MgCd3S3Se (space group Pmmm), (100)-plane biaxial strain: +1.5% / optB88-vdW / DOS near E_F (about ±0.2 eV): 0.078 states/eV per atom / strain energy: 3.677 meV per atom / average of the two in-plane principal stresses (tension taken as positive): 1.826 GPa
W3Pd2 (space group I4/mmm), keeping the Nb3Pd2 lattice / rMS-RPBEl / DOS near E_F (about ±0.2 eV): 0.793 states/eV per atom
WNb2S3Se3 (space group P3m1) / LDA / DOS near E_F (about ±0.2 eV): 0.556 states/eV per atom
MgCo4In3 (space group P4/mmm) / HSE06 / DOS near E_F (about ±0.2 eV): 0.221 states/eV per atom / arithmetic mean of the Voigt and Reuss shear moduli: 88.75 GPa / Young's modulus (Voigt–Reuss–Hill average): 220.8 GPa / second-order elastic constant C11: 269.7 GPa / second-order elastic constant C12: 65.56 GPa / second-order elastic constant C13: 96.04 GPa
Pd2Pt6In (space group Imm2), (100) biaxial strain, ε_∥ = +2.25%, ε_⊥ = 0 / r²SCAN+SOC / DOS near E_F (about ±0.2 eV): 1.013 states/eV per atom
Pt2Cu7 (space group Immm) / r2SCAN / DOS near E_F (about ±0.2 eV): 0.434 states/eV per atom / arithmetic mean of the Voigt and Reuss shear moduli: 57.40 GPa / Young's modulus (Voigt–Reuss–Hill average): 155.8 GPa / ν_H: 0.357 / v_L (polycrystal): 4.573 km s⁻¹ / polycrystalline transverse sound velocity: 2.154 km s⁻¹
V5Ru4Co (space group P4/mmm), -1.5% biaxial strain in the (001) plane / PBEsol / DOS near E_F (about ±0.2 eV): 1.409 states/eV per atom / spin polarisation near the Fermi level: 0.65 % / largest atomic spin magnetic moment: 1.168 μB / strain energy: 5.902 meV per atom / average of the two in-plane principal stresses (tension taken as positive): -3.683 GPa
Ti5Nb (space group Amm2) / rSCAN / DOS near E_F (about ±0.2 eV): 1.199 states/eV per atom
VIrCoNi (space group Pmmm) / PBEsol / DOS near E_F (about ±0.2 eV): 0.642 states/eV per atom / average electron speed at the Fermi level: 2.901 10⁵ m/s / spin polarisation near the Fermi level: -29.52 % / largest atomic spin magnetic moment: 0.720 μB / orbital moment of the most magnetic element: 0.048 μB / arithmetic mean of the Voigt and Reuss shear moduli: 157.8 GPa
Nb4CrMoB4 (space group P4/m) / SCAN+rVV10 / DOS near E_F (about ±0.2 eV): 0.312 states/eV per atom
Al4Ni3Ag (space group P-4m2), -0.8% uniaxial strain along [001] / r2SCAN / DOS near E_F (about ±0.2 eV): 0.335 states/eV per atom / strain energy: 0.447 meV per atom / σ_uniaxial (tensile > 0): -1.211 GPa
BaAu5Zn (space group I-4m2) / HSE06 / DOS near E_F (about ±0.2 eV): 0.322 states/eV per atom
La4SeS4 (space group C2/m) / PBEsol / DOS near E_F (about ±0.2 eV): 0.468 states/eV per atom
WPtNi2Al4 (space group R3m), under uniaxial strain of +2.25% in the [11-20] direction, other dimensions fixed / HSE06 / DOS near E_F (about ±0.2 eV): 0.408 states/eV per atom / strain energy: 5.651 meV per atom / σ_uniaxial (tensile > 0): 5.933 GPa
Co7Cu (space group Fm-3m) / LDA / DOS near E_F (about ±0.2 eV): 1.142 states/eV per atom / spin polarisation near the Fermi level: -67.41 % / largest atomic spin magnetic moment: 1.558 μB
Ti4TaCrGe4 (space group P3m1) / r2SCAN / DOS near E_F (about ±0.2 eV): 0.460 states/eV per atom / spin polarisation near the Fermi level: -38.18 % / largest atomic spin magnetic moment: 2.991 μB
CaAg6Ge2 (space group P4/mmm), +2% biaxial strain in the (001) plane, other dimensions held / HSE06 / DOS near E_F (about ±0.2 eV): 0.235 states/eV per atom / strain energy: 7.234 meV per atom / average of the two in-plane principal stresses (tension taken as positive): 2.752 GPa
Sc4SnSe3 (space group Cmmm) / LDA / DOS near E_F (about ±0.2 eV): 0.479 states/eV per atom
AlB2-type titanium diboride (space group P6/mmm), under uniaxial strain of +1.2% in the [11-20] direction / BLYP / DOS near E_F (about ±0.2 eV): 0.151 states/eV per atom / average electron speed at the Fermi level: 4.188 10⁵ m/s / strain energy: 2.194 meV per atom / σ_uniaxial (tensile > 0): 6.746 GPa
MnCo3Pd (space group Imm2) / HISS (remark: doubtful: the result may owe much to the strain of another method's geometry) / DOS near E_F (about ±0.2 eV): 0.270 states/eV per atom / spin polarisation near the Fermi level: -30.21 % / largest atomic spin magnetic moment: 3.850 μB
Ag3In2 (space group Fddd) / LAK / DOS near E_F (about ±0.2 eV): 0.297 states/eV per atom
BaMgAl3 (space group I-4m2) / MN12-L / DOS near E_F (about ±0.2 eV): 0.353 states/eV per atom
RbKHgSb (space group P-3m1) / MS-B86bl / DOS near E_F (about ±0.2 eV): 0.500 states/eV per atom / relative total energy (P-6m2 phase taken as zero): -2.83 meV per atom
Ti3Co2NiSi3 (space group Amm2) / PBEsol / DOS near E_F (about ±0.2 eV): 0.759 states/eV per atom